Q: What does DD-r²SCANH with spin-orbit coupling give for Mg2HgS3 in Cmc21?
A: The DD-r²SCANH E_g(min. direct) − E_g(fundamental) is 0.00 eV.

Task: estimate the r²SCAN result for Y2ScS3 in P-3m1.
Answer: magnetic moment per atom 0.00 μ_B/atom

Q: What does r²SCAN give for Sr3AlO4F in I4/mcm?
A: The volume is 14.1 A^3/atom.

Q: What does r²SCAN+rVV10 give for a (100)-oriented Sr3ZrO5 surface in I4/mcm (remark: a learned potential puts a cut that couldn't be used 0.11 J/m² lower; the crystal distorts in a learned potential)?
A: The electron affinity (semilocal DFT) is -1.30 eV and the ionisation energy I at the semilocal level is 1.94 eV.

Task: estimate the HSE06+D3 result for SiAs4Se8 in F-43m.
Answer: theoretical min. direct gap 1.80 eV, theoretical band gap including spin-orbit coupling 0.99 eV, ρ 5.14 g cm⁻³ and E_compound − E_competing phases 52 meV/atom

Task: estimate the r²SCAN result for Bi2CoO6 in P321.
Answer: heat of formation -1.08 eV atom⁻¹

Q: What does r²SCAN+rVV10 give for KNa2Sb in Fm-3m?
A: The rigidity modulus is 16 GPa and the elastic modulus (E) is 39 GPa.

Q: What does r²SCAN+rVV10 give for MgBeSn2P4 in I-4?
A: The ρ is 3.70 g cm⁻³, the E_compound − E_competing phases is 27 meV/atom and the atomization energy per atom is 3.68 eV atom⁻¹.

Q: What does r²SCAN give for Gd3Ga in Pm-3m?
A: The rigidity modulus is 33 GPa and the elastic modulus (E) is 81 GPa.

Task: estimate the r²SCAN+rVV10 result for a (102)-oriented defect chalcopyrite zinc aluminum telluride surface (against: ZnTe).
Answer: ionisation energy I at the semilocal level 5.75 eV and electron affinity (semilocal DFT) 3.70 eV

Q: What does r²SCAN give for a (011)-oriented Ni2CrS4 surface in Imma?
A: The E_vac − E_F is 5.73 eV.

Task: estimate the HSE06 with spin-orbit coupling where it matters, averaged at 300 K, over all directions result for AgCuHgGeS4 in I-4 (carriers: holes).
Answer: ⟨m_h*⟩ (HSE06) 0.94 m₀